Calculations on Zn on Si's site in diamond cubic Si (space group Fd-3m) (charge -1, spin 1/2, about Cs symmetry, nucleus: Si with 3 Si at 2.34 to 2.35 Å and 1 Zn at 2.50 Å, with the most spin) with DD-PBE0 on HSE06 geometries yield a local spin population from Voronoi analysis of 0.258 electrons.
With DD-PBE0 on HSE06 geometries, we obtain for As on N's site in β-Si3N4 (space group P63/m) (charge -1, spin 1/2, on the N site with 3 Si at a mean 1.74 Å, about C1 symmetry, nucleus: Si with 4 N at 1.72 to 1.80 Å and 1 Si at 2.44 Å, 2.44 Å from the atom with the most spin) (remark: this charge is never the stable one) a local spin population from Voronoi analysis of 0.177 electrons.